According to PBEsol on HSE06 geometries, a Hf_Al center in wurtzite AlN (P63mc) (charge 0, spin 1/2, about Cs symmetry, nucleus: Al with 4 N at 1.90 to 1.92 Å, 2.98 Å from the atom with the most spin, mean of 2 alike) (remark: the isotropic part lacks core polarization) has an isotropic component of the aluminum-27 hyperfine interaction of 19.7 MHz and an axial part b of the aluminum-27 hyperfine interaction (A∥ = A_iso + 2b) of 6.82 MHz.
At the DD-RSH-CAM level, a Pd_Zn center in ordered inverse spinel Zn2SnO4 (P4122) (site 4a, first coordination shell 6 × O, average site–O distance 2.13 Å) (remark: less sure for a partly filled d or f shell; the host's gap may be too wide) shows a (+2/+1) double donor level above the valence band of 2.43 eV, a (+2/+1) double donor level below the conduction band of 2.35 eV, a (+1/0) donor level above the valence band of 3.55 eV and a (+1/0) donor level below the conduction band of 1.23 eV.
According to HSE06, Hf_Al-Si_Al in theta-Al2O3 (charge +1, spin 1/2, on the Al site with 4 O at a mean 1.77 Å and the Al site with 6 O at a mean 1.93 Å, about Cs symmetry, nucleus: O with 2 Al at 1.76 to 1.81 Å and 1 Hf at 2.04 Å, 2.04 Å from the atom with the most spin, mean of 2 alike) (remark: this charge is never the stable one) has a p-orbital spin population in the atom's PAW sphere of 0.026 electrons.
At the r2SCAN level, a Mg_i center in InAl3P4 (P-43m) (alloy with ordered site occupancies) (remark: the guest may have taken a host atom's site) shows a Bader charge on Mg for defect charge state q = 0 of 1.60 e.
At the HSE06 + transition-state theory with r²SCAN prefactors level, interstitial H in amorphous In-Ga-Zn oxide (In:Ga:Zn = 3:2:1) (174-atom sample no. 1) (remark: a learned potential made the glass; the activation energy is too high, to judge by measurements) shows an Arrhenius E_a of defect diffusivity D, charge +1, 100–400 °C of 1.08 eV and a log10 of the pre-exponential factor of the diffusion coefficient in cm²/s, q = +1, from 100 to 400 °C of -2.0.
At the r²SCAN on HSE06 geometries level, a Nb_Mg center in MgO (Fm-3m) (charge +2, spin 1/2, about D4h symmetry, nucleus: O with 1 Nb at 2.09 Å and 5 Mg at 2.15 to 2.17 Å, 2.09 Å from the atom with the most spin, mean of 4 alike) (remark: in a test radical the isotropic part was over 25% off the all-electron value) shows a ¹⁷O A_iso of -6.83 MHz and a ¹⁷O anisotropic hfi parameter (A∥ − a)/2 of -7.73 MHz.
At the HSE06 level, C_O-Ge_Zr in monoclinic ZrO2 (minimum-energy configuration at every charge state) (remark: not checked against measurements) shows a ΔE_f (q = -2, E_F = E_VBM) at a hydrostatic volume change ΔV/V_0 = -1.5% of 134 meV, a ΔE_f (q = -2, E_F = E_VBM) at a hydrostatic volume change ΔV/V_0 = +1.5% of -92 meV, a formation enthalpy change of the defect in charge state -2 with -2% equibiaxial strain in the (001) plane, Fermi energy at the valence-band edge of 295 meV, a formation enthalpy change of the defect in charge state -2 with +2% equibiaxial strain in the (001) plane, Fermi energy at the valence-band edge of -236 meV, a change in defect formation energy at -1% strain under uniaxial stress along [100], charge state -2, Fermi level at the VBM of 153 meV and a change in defect formation energy at +1% strain under uniaxial stress along [100], charge state -2, Fermi level at the VBM of -149 meV.
According to r2SCAN, a Ga atom (bonded to 4 O; 3.85 Å from the defect) at interstitial H (charge -1; as H on metal; nearest metals Zn at 1.7 Å, Ga at 1.8 Å, Zn at 2.6 Å, Ga at 2.7 Å and Zn at 2.7 Å) in a-GaZnO (Ga:Zn = 1:1) (remark: such values missed their lab check; a learned potential made the glass; usually not the lowest form at this charge) has a ⁷¹Ga quadrupolar coupling constant C_Q of 12.9 MHz and an asymmetry parameter η of the electric field gradient tensor of 0.79.